Simulation summary

Task: estimate the DFT-PBEsol result for Al4As4CdSe [R3m, no. 160].
Answer: heat of formation -0.45 eV per atom

Q: What does vdW-DF-cx give for the Ag3AuPt2 (0001) surface [P-3m1, no. 164] (14.1 Å thick layer)?
A: The electron work function is 4.95 eV.

Task: estimate the DFT-PBEsol result for a neutral gallium vacancy (site 1 of 4) in ordered In0.5Ga0.5P0.875As0.125 [P1, no. 1] (32-atom cell, μi = μi(pure element)) (remark: doubtful).
Answer: E_form 3.71 eV

Task: estimate the DFT-PBEsol result for a rhenium-on-germanium substitution in Ge2N2O [Cmc21, no. 36] (25% Re substitution) (remark: doubtful: the moment doesn't fit the electron count, so bands are partly filled on this k-mesh).
Answer: net magnetic moment of the simulation cell (spin only) 0.695 μ_B and highest spin moment of any atom 0.285 μ_B

Q: What does HSE12s give for a thin film exposing the (100) face of GePt2SrZn (thickness ≈ 9 Å, indices referred to the ordered cell)?
A: The electron work function is 3.72 eV.

Q: What does r2SCAN+D3(BJ)-ATM give for a molybdenum-on-vanadium substitution (site 1 of 2) in tavorite FLiO4PV (25% Mo substitution) (remark: doubtful: differences from other cells or methods may come from unequal k-meshes, smearings or other settings)?
A: The highest spin moment of any atom is 1.937 μ_B.

Q: What does DFT-HSE06 give for AgRu5Y6 [Immm, no. 71]?
A: The calculated band gap Eg is 0.00 eV.

Q: What does DFT-HSE06 give for a niobium-on-lanthanum substitution in BiLa2O2 [I4/mmm, no. 139] (25% Nb substitution)?
A: The D(E) averaged from about 0.4 eV below to about 0.4 eV above EF is 0.305 states/eV per atom.

Task: estimate the HLE16 result for a nanosheet of ordered GeS0.25Se0.75 [Cmc21, no. 36] (N = 2 layers) (remark: doubtful).
Answer: electron affinity 4.30 eV

Q: What does r2SCAN+rVV10 give for the (10-10) surface of HCoO2 [R-3m] (4.9 Å film)?
A: The surface energy γ is 2.97 J m-2.

Q: What does DFT (LDA) give for a nanosheet of Pt2S2Se4Zr [Cm, no. 8] (1L nanosheet) (remark: doubtful: it includes the strain energy of another functional's geometry)?
A: The heat of formation is -0.69 eV per atom.

Q: What does DFT-PBEsol give for the CdPb2SSe2 (110) surface [I4mm, no. 107] (11.9 Å thick layer)?
A: The electron affinity is 4.13 eV.